Crystal; Case; Functional; Remark; Result
amorphous In-Ga-Zn oxide (In:Ga:Zn = 2:1:2); "O atom (bonded to 1 In and 2 Ga; 3.55 Å from the defect) at an O vacancy (charge +2; the missing O was bonded to 1 In, 1 Ga and 2 Zn; nearest metals Ga at 2.1 Å, Zn at 2.4 Å, In at 2.6 Å, Zn at 2.8 Å and In at 3.1 Å)"; LAK on r2SCAN geometries; "such values missed their lab check; a learned potential made the glass; includes a lasting rearrangement of the glass"; ¹⁷O quadrupole coupling constant (C_Q) 3.56 MHz
amorphous In-Zn-O with In:Zn = 1:2; "O atom (bonded to 2 In and 2 Zn; 2.79 Å from the defect) at an O vacancy with one H 2.6 Å away (charge -1; as H on metal; the missing O was bonded to 2 In and 1 Zn; the metals nearest to the vacant site are Zn at 1.7 Å, In at 1.7 Å, In at 1.9 Å, In at 3.2 Å and Zn at 3.7 Å)"; LAK on r2SCAN geometries; "such values missed their lab check; a learned potential made the glass; metals trap two of the electrons, and in HSE06 such forms are almost never as stable as charge +1; the sign means little, as η is near 1"; ¹⁷O quadrupole coupling constant (C_Q) -2.24 MHz
amorphous In-Ga-Zn oxide (In:Ga:Zn = 1:2:1); O atom (bonded to 4 In and 1 Ga at 2.10 to 2.61 Å), defect-free, quenched sample 7; r2SCAN with semicore states; "such values missed their lab check; a learned potential made the glass"; ¹⁷O quadrupole coupling constant (C_Q) 1.92 MHz
amorphous In-Zn oxide (In:Zn = 1:5); "O atom (bonded to 4 Zn; 2.77 Å from the defect) at interstitial H (charge -1; as H on metal; nearest metals Zn at 1.6 Å, Zn at 1.7 Å, Zn at 2.4 Å, Zn at 2.5 Å and In at 3.1 Å)"; HSE06 on r2SCAN geometries; "such values missed their lab check; a learned potential made the glass; usually not the lowest form at this charge"; ¹⁷O quadrupole coupling constant (C_Q) 2.61 MHz
amorphous In-Ga-O with In:Ga = 3:1; "O atom (bonded to 3 In and 1 Ga; 3.09 Å from the defect) at interstitial H (charge +1; as a hydroxyl; nearest metals Ga at 2.4 Å, In at 2.6 Å, In at 2.7 Å, In at 2.9 Å and In at 3.1 Å)"; LAK on r2SCAN geometries; "such values missed their lab check; a learned potential made the glass"; ¹⁷O quadrupole coupling constant (C_Q) 1.47 MHz
amorphous In-Ga-Zn oxide (In:Ga:Zn = 4:2:3); "O atom (bonded to 1 In, 1 Ga and 2 Zn; to 1 In, 1 Ga and 1 Zn without the defect; 2.94 Å from the defect) at an O vacancy with one H 2.2 Å away (charge -1; as H on metal; the missing O was bonded to 2 In and 2 Ga; the metals nearest to the vacant site are In at 1.5 Å, Zn at 1.7 Å, In at 2.3 Å, Ga at 2.8 Å and Ga at 3.7 Å)"; LAK on r2SCAN geometries; "such values missed their lab check; a learned potential made the glass; metals trap two of the electrons, and in HSE06 such forms are almost never as stable as charge +1"; ¹⁷O quadrupole coupling constant (C_Q) 3.10 MHz
amorphous Ga-Zn-O with Ga:Zn = 1:1; "O atom (bonded to 2 Ga and 1 Zn; 3.16 Å from the defect) at an O vacancy (charge +2; the missing O was bonded to 2 Ga and 1 Zn; nearest metals Zn at 2.5 Å, Ga at 2.9 Å, Ga at 2.9 Å, Zn at 2.9 Å and Ga at 3.1 Å)"; HSE06 on r2SCAN geometries; "such values missed their lab check; a learned potential made the glass; includes a lasting rearrangement of the glass"; ¹⁷O quadrupole coupling constant (C_Q) 5.59 MHz
amorphous Ga-Zn-O with Ga:Zn = 2:1; "O atom (bonded to 2 Ga and 1 Zn; 3.23 Å from the defect) at an O vacancy with one H 2.2 Å away (charge -1; as H on metal; the missing O was bonded to 2 Ga and 1 Zn; the metals nearest to the vacant site are Ga at 1.2 Å, Zn at 1.9 Å, Ga at 2.4 Å, Ga at 2.7 Å and Zn at 3.1 Å)"; LAK on r2SCAN geometries; "such values missed their lab check; a learned potential made the glass; metals trap two of the electrons"; ¹⁷O quadrupole coupling constant (C_Q) 4.67 MHz
amorphous In-Zn-O with In:Zn = 1:1; "O atom (of a hydroxyl; neighbours In at 2.16 Å (which has 6 O), In at 2.22 Å (5 O); H at 0.978 Å; 0.98 Å from the defect) at interstitial H (charge -1; as a hydroxyl; nearest metals Zn at 2.5 Å, In at 2.6 Å, In at 2.8 Å, Zn at 2.8 Å and In at 3.5 Å)"; HSE06 on r2SCAN geometries; "such values missed their lab check; a learned potential made the glass; it may ionize in a larger cell; metals trap two of the electrons, and in HSE06 such forms are almost never as stable as charge +1; includes a lasting rearrangement of the glass"; "¹⁷O quadrupole coupling constant (C_Q) -5.65 MHz; asymmetry parameter of the nuclear quadrupole interaction 0.86"
amorphous 1:3:6 indium-gallium-zinc oxide; "O atom (bonded to 2 In and 2 Zn; 3.72 Å from the defect) at interstitial H (charge -1; as a hydroxyl; nearest metals Zn at 2.2 Å, Zn at 2.4 Å, Ga at 2.4 Å, Zn at 2.7 Å and Zn at 2.8 Å)"; HSE06 on r2SCAN geometries; "such values missed their lab check; a learned potential made the glass; metals trap two of the electrons, and in HSE06 such forms are almost never as stable as charge +1; includes a lasting rearrangement of the glass"; ¹⁷O quadrupole coupling constant (C_Q) 1.36 MHz
amorphous 5:1:3 indium-gallium-zinc oxide; "O atom (bonded to 2 In and 2 Zn; 2.84 Å from the defect) at an O vacancy holding two H (charge +2; as one H on metal and a hydroxyl; the missing O was bonded to 2 In, 1 Ga and 1 Zn; nearest metals In at 2.2 Å, Zn at 2.2 Å, In at 2.3 Å, Ga at 2.3 Å and In at 3.4 Å)"; HSE06 on r2SCAN geometries; "such values missed their lab check; a learned potential made the glass; the sign means little, as η is near 1"; ¹⁷O quadrupole coupling constant (C_Q) -2.60 MHz
amorphous In-Ga oxide (In:Ga = 1:1); "O atom (bonded to 1 In and 2 Ga; 3.84 Å from the defect) at an O vacancy holding one H (charge -1; as H on metal; the missing O was bonded to 2 In and 1 Ga; nearest metals Ga at 1.9 Å, In at 2.3 Å, In at 2.5 Å, In at 3.6 Å and Ga at 3.7 Å)"; r2SCAN meta-GGA; "such values missed their lab check; a learned potential made the glass; it may ionize in a larger cell; metals trap two of the electrons, and in HSE06 such forms are almost never as stable as charge +1"; "¹⁷O quadrupole coupling constant (C_Q) 4.58 MHz; asymmetry parameter of the nuclear quadrupole interaction 0.79"
amorphous In2O3; "O atom (bonded to 4 In; 3.04 Å from the defect) (the lower in coupling of 2 such) at an O vacancy holding one H (charge +1; as H on metal; the missing O was bonded to 4 In; nearest metals In at 2.0 Å, In at 2.4 Å, In at 2.5 Å, In at 2.6 Å and In at 3.4 Å)"; HSE06 on r2SCAN geometries; "such values missed their lab check; a learned potential made the glass"; ¹⁷O quadrupole coupling constant (C_Q) 1.15 MHz
amorphous 1:1:2 indium-gallium-zinc oxide; O atom (bonded to 2 In and 2 Zn at 2.01 to 2.21 Å), quenched structure 8, no defects; r2SCAN with semicore states; "such values missed their lab check; a learned potential made the glass"; ¹⁷O quadrupole coupling constant (C_Q) 3.43 MHz
amorphous In-Ga-O with In:Ga = 2:1; O atom (bonded to 3 In and 1 Ga at 1.86 to 2.32 Å), quenched structure 8, no defects; LAK on r2SCAN geometries; "such values missed their lab check; a learned potential made the glass"; ¹⁷O quadrupole coupling constant (C_Q) -3.40 MHz
amorphous 2:3:1 indium-gallium-zinc oxide; O atom (bonded to 2 Ga and 1 Zn at 1.83 to 1.93 Å), quenched structure 7, no defects; LAK on r2SCAN geometries; "such values missed their lab check; a learned potential made the glass"; ¹⁷O quadrupole coupling constant (C_Q) 4.44 MHz